DFT results

At the r2SCAN+U level, SrLaMnSnO₆ in No. 1 shows an elastic stiffness constant C11 of 259 GPa, an elastic stiffness constant C12 of 102 GPa, an elastic stiffness constant C13 of 119 GPa, an elastic stiffness constant C22 of 221 GPa, an elastic stiffness constant C23 of 93.9 GPa and an elastic stiffness constant C33 of 274 GPa.
At the DFT-r2SCAN level, Nb₂Rh₅Ga in No. 55 shows a real part of the dielectric function at 633 nm of 21 and an absorptive part ε_2 of the complex permittivity for 633 nm light of 38.
According to DFT-r2SCAN, Ti₄SiAsN₂ in No. 187 has a mean atoms-in-molecules (AIM) basin volume for Ti of 9.1 Å3, a mean atoms-in-molecules (AIM) basin volume for Si of 20.9 Å3, a mean atoms-in-molecules (AIM) basin volume for As of 20.0 Å3 and a mean atoms-in-molecules (AIM) basin volume for N of 11.7 Å3.
At the DFT-HSE06 level, LaPd₃P in No. 41 shows a calculated bandgap energy of 0.0 eV.
According to DFT-r2SCAN, WCo₇ in No. 225 has an ε_2 at 0.5 eV excluding the intraband (Drude) term of 63, an ε_2 at 0.75 eV excluding the intraband (Drude) term of 55, an ε_2 at 1 eV excluding the intraband (Drude) term of 62, an ε_2 at 1.25 eV excluding the intraband (Drude) term of 57, an ε_2 at 1.5 eV excluding the intraband (Drude) term of 53 and an ε_2 at 2 eV excluding the intraband (Drude) term of 39.
At the r2SCAN shifted to the HSE06 gap level, MgRuTaO₆ in No. 102 shows a long-wavelength limit of the optical refractive index n_∞ of 2.48, a high-frequency relative permittivity of 6.17, a n(589 nm) of 2.75, a birefringence in the long-wavelength limit of 0.082, a Δn at 589 nm of 0.042 and a direct absorption edge (α = 1 μm⁻¹) of 2.46 eV.
According to DFT-r2SCAN, Ta₂Rh₂Pt in No. 12 has a cell volume per atom of 16 Å^3/atom.
At the DFT-r2SCAN level, Sc₃Ga₄ in No. 139 shows an absorption cross section per unit volume of a small sphere in water from 400 to 700 nm of 17 μm²/μm³ and an absorption cross section per unit volume of a small sphere in water from 700 to 1350 nm of 6.4 μm²/μm³.
According to DFT-r2SCAN, Sr₄NF₅ in No. 71 has an energy above hull (E_hull) of 54 meV atom⁻¹, a cohesive energy (E_coh) of 4.96 eV/atom and a density of 4.17 g/cm3.
According to DFT-HSE06, TlPdTc₂O₈ in No. 2 has a magnitude of the largest Pd magnetic moment within atomic spheres of 0.51 μB.
At the DFT-r2SCAN level, Y₃Sc₄Pd₄ in No. 71 shows a real part of the dielectric function at 633 nm of -2.6 and an absorptive part ε_2 of the complex permittivity for 633 nm light of 15.
At the DFT-r2SCAN level, Nb₅P₃ in No. 62 shows a mean atoms-in-molecules (AIM) basin volume for Nb of 14.5 Å3 and a mean atoms-in-molecules (AIM) basin volume for P of 17.8 Å3.